DFT results

## Al2O3 on As-terminated In0.5Ga0.5As(001), As atom (bonded to 1 Al at 2.43 Å, 1 Ga at 2.43 Å and 1 In at 2.61 Å; 1.0 Å into the In0.5Ga0.5As from the interface) in a stack
HSE06 results
remark: one small model of the interface; the alloy is an ordered stand-in
q_IAO(As) in the ground state: -0.43 e

## 4H-silicon carbide in P6_3mc, hexagonal, carbon divacancy, both on k sites of C, spin moment 1 μB in charge state +1 and 0 μB in charge state 0
DD-r2SCAN results
remark: such values missed their lab check
energy released on relaxing charge state +1 from the equilibrium geometry of charge state 0 to its own: 0.50 eV
Huang–Rhys factor on the q = +1 potential energy surface, starting from the q = 0 structure: 9.9
effective vibrational energy ħΩ of the charge +1 state along the +1/0 configuration coordinate: 45 meV
energy released on relaxing charge state 0 from the equilibrium geometry of charge state +1 to its own: 0.54 eV
Huang–Rhys factor on the q = 0 potential energy surface, starting from the q = +1 structure: 9.7
effective vibrational energy ħΩ of the charge 0 state along the +1/0 configuration coordinate: 51 meV